Computed values

With hybrid DFT (HSE06), we obtain for Ge1 In1 Se1 (No. 166) a computed minimum direct band gap of 0.69 eV.
Calculations on Au1 In4 Ir1 (No. 123) with DFT (r2SCAN) yield a magnetization M of 0.00 Bohr magnetons per atom.
Calculations on Ba1 O4 Tl1 V1 (No. 62) with DFT (r2SCAN) yield a K0 of 53 GPa.
With DFT (r2SCAN), we obtain for an ordered Mg0.75Zn0.25O(230) slab (No. 31) a surface energy of 1.44 J m⁻².
Calculations on Li2 S3 Si1 (No. 36) (start: r²SCAN) with G0W0@r2SCAN yield a minimum direct band gap Eg (G0W0 on r2SCAN) of 5.35 eV and an energy of the minimum direct gap above Eg in r²SCAN-based G₀W₀ of 0.21 eV.
With r2SCAN+rVV10, we obtain for Bi1 In1 Sn1 (No. 62) an ωp,mid/ωp,max (principal values) of 0.90, an α_sol (flat surface) of 18 %, a luminous transmittance in daylight (200 nm film) of 0.00 %, a negative of the ratio of the real to the imaginary part of the permittivity at 555 nm of 1.35, an optical reflectivity at a wavelength of 555 nm of 81 % and a reflectivity difference ΔR between polarisations at λ = 555 nm of 1 points.
Calculations on Ga1 Si3 Ti2 (No. 38) with r2SCAN, from the Fermi surface yield an average plasma frequency of 3.50 eV.
Calculations on In2 O7 Si2 (No. 14) with DFT (r2SCAN) yield a magnetization M of 0.00 Bohr magnetons per atom.
With Boltzmann equation in r2SCAN, we obtain for Ba2ZnWO6 (Fm-3m) a fraction of the phonon thermal conductivity carried by interband tunneling at 300 K (r2SCAN BTE) of 7.12 %, a ratio of maximum to minimum directional lattice thermal conductivity at 300 K from the Boltzmann transport equation with the r2SCAN functional of 1.00, a worst-direction phonon thermal conductivity kph at 300 K (Boltzmann transport, r2SCAN) of 4.53 W/(m·K), a mean phonon Γ/ω at 300 K (r2SCAN BTE) of 2.24 % and an isotropic average of the lattice thermal conductivity at 300 K at the r2SCAN level of 4.53 W/(m·K).
With hybrid DFT (HSE06), we obtain for Nb1 O6 Sr2 Tm1 (No. 44) (remark: 4f levels left out) a computed minimum direct band gap of 4.54 eV.
Calculations on Ga3 In2 La3 O12 (No. 230) with hybrid DFT (HSE06) yield an enthalpy of formation of -2.55 eV per atom.
Calculations on MgGeAs2 (I-42d) with AMSET without the carriers' screening of phonons (r2SCAN's bands fitted to HSE06's, with spin-orbit coupling) yield an n-type Seebeck coefficient S (10¹⁹ cm⁻³, 600 K, AMSET) of -216 μV K⁻¹, an electron drift mobility along the second-best axis at T = 600 K from AMSET of 400 cm²/Vs, a polar optical phonon scattering rate of electrons in the pure crystal at 600 K of 20.3 per ps, a fraction of electron scattering due to polar phonons in the pure crystal at 600 K of 90 %, an AMSET n-type PF_best/PF_worst at 600 K and the optimal doping for the best axis of 1.2 and an electrical conductivity σ calculated with AMSET for 10¹⁹ cm⁻³ electron doping at 600 K of 317 S/cm.
Calculations on Mo3 Ta1 (No. 225) with DFT (r2SCAN) yield a shear modulus μ of 108 GPa and a Young's modulus E of 285 GPa.
Calculations on NiGeO3 (R-3) with hybrid DFT (HSE06) yield a MFP below which phonons contribute 50% of κ_lat at 300 K (HSE06, BTE) of 66.8 nm and a Γ_4ph/Γ_total of heat-carrying modes (300 K, BTE, HSE06) of 3.1 %.
With hybrid DFT (HSE06), we obtain for Ag1 Cu1 Ge1 Te4 Zn1 (No. 82) a computed band gap Eg of 0.95 eV.
With r2SCAN+rVV10, we obtain for Ca4Au5Ge3 (Pm) a mass per unit volume of 8.95 g cm⁻³, an energy above the convex hull of competing phases of 25 meV atom⁻¹, a cohesive energy of 4.07 eV per atom and a Fermi-level density of states of 0.37 per eV per atom.